Calculated properties

crystal & system & theory & remark & result \\
\hline
hydrogen interstitial close to the amorphous HfO$_{2}$/amorphous InGa$_{3}$Zn$_{2}$O$_{8}$ interface & on the a-HfO$_{2}$ side, 6.0 Å from interface 2, bonds: 1 O at charge +1, 2 Hf at charge -1 & TASK & one site in one model; a metastable level in HSE06; the same calculation in HSE06 missed its lab check & E$_{t}$ − E$_{v}$ (0/-1), a-InGa$_{3}$Zn$_{2}$O$_{8}$ 0.88 eV \\
hydrogen interstitial close to the amorphous Al$_{2}$O$_{3}$/amorphous InGa$_{3}$Zn$_{2}$O$_{8}$ interface & 3.0 Å from interface 2 in a-InGa$_{3}$Zn$_{2}$O$_{8}$, bonded to 1 O for q = +1 and to 1 Ga + 1 In for q = -1 & HSE06 & one site in one model; one charge is only metastable; the glass itself may hold the carrier; not converged with the cell's size; its depth differs with its charge; this method missed its lab check & E$_{t}$ − E$_{v}$ (+1/-1), a-InGa$_{3}$Zn$_{2}$O$_{8}$ 3.82 eV; CTL (+1/-1) depth below the a-InGa$_{3}$Zn$_{2}$O$_{8}$ CBM -0.96 eV; E$_{t}$ − E$_{v}$ (+1/-1), a-Al$_{2}$O$_{3}$ 3.43 eV; CTL (+1/-1) depth below the a-Al$_{2}$O$_{3}$ CBM 2.01 eV \\